Simulation summary

Within r²SCAN, an O atom (bonded to 2 In and 1 Ga; 3.99 Å from the defect) at interstitial H (charge +1; as a hydroxyl; nearest metals In at 2.6 Å, In at 2.6 Å, In at 2.7 Å, In at 3.2 Å and In at 3.5 Å) in amorphous In-Ga-Zn oxide (In:Ga:Zn = 4:1:1) (remark: such values missed their lab check; a learned potential made the glass; the structure isn't a minimum in HSE06) is found to have a ¹⁷O QCC (C_Q) of 5.01 MHz and a quadrupolar asymmetry parameter η_Q of 0.28.

An O atom (bonded to 1 In and 2 Ga at 1.84 to 2.23 Å) in InGaZnO₄ (amorphous, low density, 5.53 g/cm³) (defect-free, quenched sample 1) was studied in LAK on r2SCAN geometries (remark: such values missed their lab check; a learned potential made the glass), where its ¹⁷O QCC (C_Q) equals 4.70 MHz.

An O atom (bonded to 1 In, 1 Ga and 2 Zn; to 1 In and 2 Zn without the defect; 2.62 Å from the defect) at an O vacancy holding two H (charge 0; as two H on metals; the missing O was bonded to 2 In and 2 Zn; nearest metals In at 2.2 Å, In at 2.2 Å, Zn at 2.6 Å, Zn at 3.1 Å and In at 3.7 Å) in amorphous multicomponent oxide with In, Ga and Zn cations in a mole ratio of 2:1:2 was studied in HSE06 on r2SCAN geometries (remark: such values missed their lab check; a learned potential made the glass; the sign means little, as η is near 1), where its ¹⁷O QCC (C_Q) equals 1.44 MHz.

Within r2SCAN with semicore states, an O atom (bonded to 3 In and 1 Zn at 1.93 to 2.26 Å) in amorphous multicomponent oxide with In, Ga and Zn cations in a mole ratio of 5:1:3 (defect-free, quenched sample 4) (remark: such values missed their lab check; a learned potential made the glass) is found to have a ¹⁷O QCC (C_Q) of 2.47 MHz.

Within HSE06 on r2SCAN geometries, an O atom (bonded to 1 In and 2 Zn; to 1 In and 3 Zn without the defect; 2.92 Å from the defect) at an O vacancy holding one H (charge +1; as H on metal; the missing O was bonded to 3 In and 1 Zn; nearest metals In at 2.1 Å, In at 2.3 Å, Zn at 2.3 Å, In at 2.4 Å and Zn at 3.2 Å) in amorphous multicomponent oxide with In, Ga and Zn cations in a mole ratio of 4:2:3 (remark: such values missed their lab check; a learned potential made the glass) is found to have a ¹⁷O QCC (C_Q) of 4.44 MHz.

Within LAK on r2SCAN geometries, an O atom (bonded to 1 Ga and 3 Zn at 1.87 to 2.23 Å) in amorphous multicomponent oxide with In, Ga and Zn cations in a mole ratio of 1:1:2 (defect-free, quenched sample 3) (remark: such values missed their lab check; a learned potential made the glass) is found to have a ¹⁷O QCC (C_Q) of 2.87 MHz.

An O atom (bonded to 1 In and 3 Ga at 1.91 to 2.36 Å) in amorphous In-Ga oxide (In:Ga = 1:2) (defect-free, quenched sample 1) was studied in LAK on r2SCAN geometries (remark: such values missed their lab check; a learned potential made the glass), where its ¹⁷O QCC (C_Q) equals 4.69 MHz.

Within HSE06 on r2SCAN geometries, an O atom (bonded to 1 In and 3 Zn; 3.19 Å from the defect) at an O vacancy (charge 0; the missing O was bonded to 1 In, 1 Ga and 2 Zn; nearest metals In at 1.5 Å, Ga at 1.8 Å, Zn at 1.8 Å, Zn at 2.8 Å and Ga at 3.7 Å) in amorphous multicomponent oxide with In, Ga and Zn cations in a mole ratio of 2:1:1 (remark: such values missed their lab check; a learned potential made the glass) is found to have a ¹⁷O QCC (C_Q) of 1.83 MHz.

Within LAK on r2SCAN geometries, an O atom (bonded to 2 Ga and 1 Zn; 3.30 Å from the defect) at an O vacancy holding one H (charge +1; as H on metal; the missing O was bonded to 3 Ga; nearest metals Ga at 1.8 Å, Ga at 2.0 Å, Ga at 2.2 Å, Ga at 3.1 Å and Zn at 3.1 Å) in amorphous In-Ga-Zn oxide (In:Ga:Zn = 1:4:1) (remark: such values missed their lab check; a learned potential made the glass) is found to have a ¹⁷O QCC (C_Q) of 5.14 MHz.

An O atom (bonded to 2 Ga and 1 Zn; 3.44 Å from the defect) at interstitial H (charge -1; as a hydroxyl; nearest metals Zn at 2.2 Å, Ga at 2.5 Å, Ga at 2.7 Å, In at 2.8 Å and Ga at 3.0 Å) in amorphous multicomponent oxide with In, Ga and Zn cations in a mole ratio of 1:3:2 was studied in r²SCAN (remark: such values missed their lab check; a learned potential made the glass; it may ionize in a larger cell; metals trap two of the electrons, and in HSE06 such forms are almost never as stable as charge +1; includes a lasting rearrangement of the glass), where its ¹⁷O QCC (C_Q) equals 4.25 MHz and its quadrupolar asymmetry parameter η_Q equals 0.60.

An O atom (bonded to 3 In and 1 Ga at 1.94 to 2.29 Å) in amorphous multicomponent oxide with In, Ga and Zn cations in a mole ratio of 3:1:2 (defect-free, quenched sample 6) was studied in HSE06 on r2SCAN geometries (remark: such values missed their lab check; a learned potential made the glass), where its ¹⁷O QCC (C_Q) equals 2.31 MHz.

Within r²SCAN, an O atom (bonded to 2 Ga and 1 Zn; 3.33 Å from the defect) at interstitial H (charge +1; as a hydroxyl; nearest metals Ga at 2.3 Å, Zn at 2.5 Å, Zn at 2.9 Å, In at 3.0 Å and In at 3.1 Å) in amorphous multicomponent oxide with In, Ga and Zn cations in a mole ratio of 2:2:1 (remark: such values missed their lab check; a learned potential made the glass) is found to have a ¹⁷O QCC (C_Q) of 5.51 MHz and a quadrupolar asymmetry parameter η_Q of 0.73.

Within r²SCAN, an O atom (bonded to 4 In; 3.45 Å from the defect) at interstitial H (charge -1; as a hydroxyl; nearest metals In at 2.7 Å, In at 2.9 Å, In at 2.9 Å, In at 3.0 Å and In at 3.2 Å) in glassy In₂O₃ (remark: such values missed their lab check; a learned potential made the glass; the structure isn't a minimum in HSE06; it may ionize in a larger cell; metals trap two of the electrons, and in HSE06 such forms are almost never as stable as charge +1; includes a lasting rearrangement of the glass) is found to have a ¹⁷O QCC (C_Q) of 2.61 MHz and a quadrupolar asymmetry parameter η_Q of 0.77.

Within LAK on r2SCAN geometries, an O atom (bonded to 1 Ga and 3 Zn; 3.26 Å from the defect) at an O vacancy holding two H (charge +2; as one H on metal and a hydroxyl; the missing O was bonded to 2 Ga and 1 Zn; nearest metals Ga at 1.8 Å, Ga at 1.9 Å, Zn at 2.3 Å, Zn at 2.7 Å and Zn at 3.6 Å) in a-Ga-Zn-O (cation ratio Ga:Zn = 1:2) (remark: such values missed their lab check; a learned potential made the glass) is found to have a ¹⁷O QCC (C_Q) of 1.69 MHz.

Within r²SCAN, an O atom (bonded to 2 In and 1 Zn; 3.83 Å from the defect) at an O vacancy (charge +2; the missing O was bonded to 4 In; nearest metals In at 2.4 Å, Ga at 2.4 Å, In at 2.6 Å, In at 2.7 Å and In at 2.7 Å) in amorphous multicomponent oxide with In, Ga and Zn cations in a mole ratio of 3:1:1 (remark: such values missed their lab check; a learned potential made the glass; the structure isn't a minimum in HSE06) is found to have a ¹⁷O QCC (C_Q) of 5.07 MHz and a quadrupolar asymmetry parameter η_Q of 0.49.

Within LAK on r2SCAN geometries, an O atom (bonded to 3 Ga at 1.82 to 2.05 Å) in glassy Ga₂O₃ (defect-free, quenched sample 4) (remark: such values missed their lab check; a learned potential made the glass) is found to have a ¹⁷O QCC (C_Q) of 6.07 MHz.

Within LAK on r2SCAN geometries, an O atom (bonded to 3 Zn; to 1 Ga and 3 Zn without the defect; 2.40 Å from the defect) at an O vacancy (charge +2; the missing O was bonded to 2 Ga and 2 Zn; nearest metals Ga at 1.8 Å, Zn at 2.3 Å, Zn at 2.6 Å, Ga at 2.6 Å and Zn at 3.0 Å) in a-Ga-Zn-O (cation ratio Ga:Zn = 2:1) (remark: such values missed their lab check; a learned potential made the glass; includes a lasting rearrangement of the glass) is found to have a ¹⁷O QCC (C_Q) of 4.80 MHz.

Within LAK on r2SCAN geometries, an O atom (bonded to 1 In and 3 Zn; 2.46 Å from the defect) at an O vacancy holding two H (charge 0; as two H on metals; the missing O was bonded to 1 In, 2 Ga and 1 Zn; nearest metals Ga at 1.8 Å, Ga at 2.1 Å, In at 2.1 Å, Zn at 2.6 Å and Zn at 3.6 Å) in amorphous multicomponent oxide with In, Ga and Zn cations in a mole ratio of 1:2:1 (remark: such values missed their lab check; a learned potential made the glass) is found to have a ¹⁷O QCC (C_Q) of 1.53 MHz.

An O atom (of a hydroxyl; neighbours Ga at 1.91 Å (which has 4 O), Ga at 1.97 Å (5 O); H at 0.999 Å; 1.0 Å from the defect) at interstitial H (charge +1; as a hydroxyl; nearest metals Ga at 2.3 Å, Ga at 2.4 Å, Ga at 2.5 Å, In at 3.1 Å and In at 3.2 Å) in a-In-Ga-O (cation ratio In:Ga = 1:5) was studied in LAK on r2SCAN geometries (remark: such values missed their lab check; a learned potential made the glass), where its ¹⁷O QCC (C_Q) equals 4.91 MHz and its quadrupolar asymmetry parameter η_Q equals 0.89.

An O atom (bonded to 1 Ga and 3 Zn; 3.56 Å from the defect) at interstitial H (charge +1; as a hydroxyl; nearest metals Ga at 2.5 Å, Zn at 2.5 Å, Zn at 2.5 Å, Zn at 2.6 Å and Zn at 2.9 Å) in amorphous In-Ga-Zn oxide (In:Ga:Zn = 1:1:4) was studied in LAK on r2SCAN geometries (remark: such values missed their lab check; a learned potential made the glass), where its ¹⁷O QCC (C_Q) equals -3.15 MHz.

Within HSE06 on r2SCAN geometries, an O atom (bonded to 3 Ga at 1.87 to 1.98 Å) in amorphous Ga-Zn oxide (Ga:Zn = 5:1) (defect-free, quenched sample 1) (remark: such values missed their lab check; a learned potential made the glass) is found to have a ¹⁷O QCC (C_Q) of 3.82 MHz.

An O atom (bonded to 2 In and 2 Zn; 2.70 Å from the defect) (the lower in coupling of 2 such) at an O vacancy holding one H (charge -1; as H on metal; the missing O was bonded to 3 In and 1 Zn; nearest metals In at 1.7 Å, In at 2.3 Å, In at 2.5 Å, In at 2.5 Å and Zn at 3.5 Å) in a-In-Zn-O (cation ratio In:Zn = 1:1) was studied in r²SCAN (remark: such values missed their lab check; a learned potential made the glass; it may ionize in a larger cell; metals trap two of the electrons, and in HSE06 such forms are almost never as stable as charge +1), where its ¹⁷O QCC (C_Q) equals -1.99 MHz and its quadrupolar asymmetry parameter η_Q equals 0.67.

An O atom (bonded to 1 In and 2 Ga at 1.87 to 2.29 Å) in a-In-Ga-O (cation ratio In:Ga = 1:1) (defect-free, quenched sample 3) was studied in r2SCAN with semicore states (remark: such values missed their lab check; a learned potential made the glass), where its ¹⁷O QCC (C_Q) equals 5.44 MHz.

An O atom (bonded to 2 In and 2 Zn; 2.98 Å from the defect) at an O vacancy holding two H (charge 0; as two H on metals; the missing O was bonded to 2 In and 2 Zn; nearest metals In at 2.1 Å, Zn at 2.2 Å, Zn at 2.3 Å, In at 2.3 Å and Zn at 3.3 Å) in amorphous In-Zn oxide (In:Zn = 2:1) was studied in r²SCAN (remark: such values missed their lab check; a learned potential made the glass), where its ¹⁷O QCC (C_Q) equals 2.40 MHz and its quadrupolar asymmetry parameter η_Q equals 0.06.